Formula  Space group  Method  Result
Al2BN2P  Imm2, orthorhombic  DFT-PBEsol  ΔE_f -0.90 eV/atom
Cs2PbZn2Se3S  Cm  DFT (r2SCAN)  electron effective mass 0.49 m_e